1. gaseous VCl3(NHMe), name: trichloro(methylamido)vanadium: r²SCAN-D4//ωB97X-D3(BJ) (remark: not checked against measurements; the double hybrid and the other functionals disagree) vertical ionization energy 8.24 eV
2. strontium-doped Hf0.5Zr0.5O2 in the polar Pca2_1 phase, Sr on 3.12% of cation sites with compensating V_O on 1.56% of O sites, (001) film with εxx = εyy = -3% in the film plane, one quasirandom Zr16Hf15SrO63 supercell, monodomain, index 1 for the long axis, index 3 for the polarization direction relative to fluorite: DFT (LDA) (remark: not checked against measurements; functionals disagree widely) piezoelectric constant e33 -0.91 C/m²
3. Al in Fm-3m, W on Al's site, 108-site supercell: DFT-r2SCAN magnetic moment of W 0.00 μB
4. a Si dangling bond (backed by two C and one N) near the interface of nitrided SiO2 on 4H-SiC(11-20), 0.6 Å into the 4H-SiC from interface 1, total charge +1, reaction: Si-H + H in a bond of the channel → bare Si + H2: DFT-r2SCAN (remark: one path at one site in one model; the bonds that change differ from those named; only H's modes are counted; the same calculation in HSE06 missed its lab check) zero-point correction to the forward barrier (with hydrogen) -0.107 eV, zero-point correction to the forward barrier (with deuterium) -0.075 eV, zero-point correction to the reverse barrier (with hydrogen) 0.004 eV, zero-point correction to the reverse barrier (with deuterium) 0.003 eV, zero-point correction to the reaction energy (with hydrogen) -0.111 eV, zero-point correction to the reaction energy (with deuterium) -0.078 eV
5. thermal ALD of iridium films on Ir(111) from IrCl3, with Si2H6 as the second reactant, doses: 10 Pa for 2 s then 100 Pa for 10 s, with 5 s purges: a mean-field microkinetic model on rev-vdW-DF2 (worse than guessing on published processes) (remark: this model missed its lab check; some by-products' volatility is assumed; by-products leave only because the model's crowding weakens their binding; self-limited growth, with solid Ir4Si5 favoured; growth may be false, as a reactant would probably just condense) net Ir growth per cycle (100 °C) 0.46 atoms/nm²
6. gaseous SiH3I, name: iodosilane: r²SCAN-D4//ωB97X-D3(BJ) (remark: this method's mean absolute error is over its lab check's limit) vertical ionization energy 9.68 eV
7. Br⁺ fragment ion production via e⁻ + WCl3Br2 → WCl3Br + Br⁺ + 2e⁻ in the gas phase: r²SCAN-D4//ωB97X-D3(BJ) (remark: not checked against measurements) thermochemical threshold energy at 0 K 14.08 eV
8. tetragonal (P42/nmc) HfO2:Gd with Gd at a cation-site fraction of 6.25% and compensating V_O at an O-site fraction of 1.56%, lattice-matched to the polar phase's (111) plane under +2% biaxial strain, own minimum-energy orientation, cation disorder from a single Hf30Gd2O63 SQS: r²SCAN+rVV10 (remark: the tetragonal cell is distorted, and is tetragonal only on average) mean Born effective charge of Gd 4.00 e, mean Born effective charge of Hf 5.17 e, mean Born effective charge of O -2.59 e
9. amorphous SiO2, reaction Si-O + HBr → Si-Br + H-O of one molecule with one Si-O bond, at one 1.63 Å bond picked for a low transition state, with the attacked Si bonded to 4 O, and the leaving O to 2 Si at an angle of 122° to the bond: r²SCAN+rVV10 (remark: this method missed its lab check on reaction energies; a learned potential made the glass) reaction energy (from the free gas and the empty glass, negative if favourable) 0.46 eV
10. the gas-phase dissociation InMe3(OMe2) → InMe2(OMe2) + CH3: ωB97M-V//ωB97X-D3(BJ) (remark: not checked against measurements) bond dissociation energy at 0 K 2.86 eV
11. SiClF2* → SiClF* + F* on Ni/Si-terminated NiSi(111): optB88-vdW//rev-vdW-DF2 (remark: the same calculation in rev-vdW-DF2 missed its lab check) activation barrier from the adsorbed reactant 0.72 eV
12. 4H-SiC(0001), with one OH on each top Si atom, after replacing 6.1 OH per nm² by F, removal of one surface atom as SiF(g), 0.98 nm² cell: HSE06//r²SCAN+rVV10 (remark: not checked against measurements; an upper bound; on the hexagonally stacked one of this polytype's two terraces; the starting surface has a lower form) removal energy (at the easiest site found, with any ligands taken from the surface) 9.51 eV
13. beta-Si3N4 in P63/m, Ge on N's site, charge +1, on the N site with 3 Si at 1.73 Å: DFT-r2SCAN Bader charge of N (one atom 2.2 Å from the defect's centre) -2.18 e, Bader charge of Si (mean over 3 atoms 2.2 Å from the defect's centre) 2.89 e, Bader charge of N (mean over 3 atoms 2.9 Å from the defect's centre) -2.33 e, Bader charge of N (mean over 3 atoms 3.0 Å from the defect's centre) -2.34 e, Bader charge of Si (mean over 3 atoms 3.1 Å from the defect's centre) 3.09 e, Bader charge of N (one atom 3.1 Å from the defect's centre) -2.30 e
14. bond scission of adsorbed AlH3F that gives AlH3* and F* on tungsten (110): harmonic transition-state theory on rev-vdW-DF2 (remark: this method missed its lab check on barriers) log10 of the forward rate constant in s⁻¹ (200 °C) 1.5, log10 of the forward rate constant in s⁻¹ (300 °C) 3.5, log10 of the forward rate constant in s⁻¹ (400 °C) 4.9, log10 of the backward rate constant in s⁻¹ (300 °C, per site at unit coverages) 11.2
15. gas-phase ion-pair formation e⁻ + SiH3(hmds) → SiH2(hmds)⁺ + H⁻ + e⁻, hmds: bis(trimethylsilyl)amido: PBE0-D3(BJ)//ωB97X-D3(BJ) (remark: not checked against measurements) thermochemical threshold energy at 0 K 9.14 eV
16. gas-phase reaction BMe2I → BMeI + Me: r²SCAN-D4//PBE0-D3(BJ) (remark: not checked against measurements) bond dissociation enthalpy at 298 K 400.9 kJ/mol